Simulation summary

## SnGeSSe (Pmn2<sub>1</sub>, orthorhombic)
RPBE results
remark: doubtful: it includes the strain energy of another functional's geometry
formation energy: -0.26 eV/atom